compound	symmetry	functional	result
rubidium osmium oxide Rb₄OsO₄	I4/m, no. 87	r²SCAN	maximum spin moment within an atomic sphere 0.81 μ_B
bismuth gallium oxide Bi₃GaO₆	P2₁/c, no. 14	r²SCAN	average volume per atom 13.9 Å³/atom
rubidium magnesium chloride RbMg₂Cl₅	Cmcm, no. 63	r2SCAN+rVV10	magnitude of CQ(Mg) 6.75 MHz; frequency of the uppermost Mg NQR line 1.97 MHz
C₁₆H₁₅N₂O₃P	P1̄, no. 2	HSE06	theoretical smallest valence-to-conduction band separation at the same k-point 3.71 eV; theoretical SOC-corrected band gap 3.67 eV